First-principles data

When Sc5Ge2Se2 (Cmce) is calculated with r2SCAN meta-GGA, the Ge magnetic moment is -0.04 Bohr magnetons.

When La2IrCuSn4 (Amm2) is calculated with r2SCAN meta-GGA, the ρ is 8.44 g/cm³.

When Ta4Ni5Sn5 (I-4) is calculated with r2SCAN meta-GGA, the ΔE(VB1–VB2) is 0.15 eV.

When AgCuZrS3 (Cmcm) is calculated with r2SCAN meta-GGA, the effective mass of electrons is 0.78 m0.